compound & symmetry & system & functional & remark & A_iso(³³S) [MHz] & anisotropic ³³S hyperfine parameter b (A∥ = a + 2b) [MHz] \\
\hline
2H-AlN & - & S-for-N substitution next to a Ti-for-Al substitution, charge +1, spin 1/2, about Cs symmetry, nucleus: S with 3 Al at 2.21 Å and 1 Ti at 2.36 Å, part of the defect, 2.36 Å from the atom with the most spin & DD-PBE0 on HSE06 geometries & the isotropic part lacks core polarization & -8.30 & -0.62 \\
alpha-quartz GeO2 & P3121 & S on O's site, charge +1, spin 1/2, about C1 symmetry, nucleus: S with 2 Ge at 2.26 to 2.28 Å, part of the defect and with the most spin & r2SCAN on HSE06 geometries & a lower, rearranged state exists; the isotropic part lacks core polarization & 52.0 & 76.9 \\